DFT results

With r²SCAN+rVV10, we obtain for Y6GeSb2Se3 (C2/m, No. 12) a mean Bader effective charge QB of Y of 1.73 e, a mean Bader effective charge QB of Ge of -2.16 e, a mean Bader effective charge QB of Sb of -1.81 e and a mean Bader effective charge QB of Se of -1.55 e. Calculations on CaSn(H2PO2)6 (R-3) with r²SCAN+rVV10 yield a mean Bader effective charge QB of Ca of 1.69 e, a mean Bader effective charge QB of Sn of 2.69 e, a mean Bader effective charge QB of H of -0.56 e, a mean Bader effective charge QB of P of 3.43 e and a mean Bader effective charge QB of O of -1.52 e. With DFT (r2SCAN), we obtain for La8CoAl2 (C2/m, No. 12) a mean Bader effective charge QB of La of 0.63 e, a mean Bader effective charge QB of Co of -1.73 e and a mean Bader effective charge QB of Al of -1.66 e. Calculations on ordered KBa0.5Ca0.5Cl3 (P21/c, No. 14) with r²SCAN+rVV10 yield a mean Bader effective charge QB of K of 0.87 e, a mean Bader effective charge QB of Ba of 1.60 e, a mean Bader effective charge QB of Ca of 1.60 e and a mean Bader effective charge QB of Cl of -0.82 e. With r²SCAN+rVV10, we obtain for Ag8GeTe6 (P1, No. 1) a mean Bader effective charge QB of Ag of 0.16 e, a mean Bader effective charge QB of Ge of 0.46 e and a mean Bader effective charge QB of Te of -0.30 e. With DFT (r2SCAN), we obtain for K3Si(NO3)F6 (P63/mmc, No. 194) a mean Bader effective charge QB of K of 0.91 e, a mean Bader effective charge QB of Si of 3.41 e, a mean Bader effective charge QB of N of 0.91 e, a mean Bader effective charge QB of O of -0.60 e and a mean Bader effective charge QB of F of -0.87 e. With DFT (r2SCAN), we obtain for Mg6RhBi2 (P-62m, No. 189) a mean Bader effective charge QB of Mg of 1.47 e, a mean Bader effective charge QB of Rh of -4.31 e and a mean Bader effective charge QB of Bi of -2.27 e. With r²SCAN+U, we obtain for Rb4U3Si4O17 (C2/m) a mean Bader effective charge QB of Rb of 0.89 e, a mean Bader effective charge QB of U of 2.85 e, a mean Bader effective charge QB of Si of 3.31 e and a mean Bader effective charge QB of O of -1.49 e.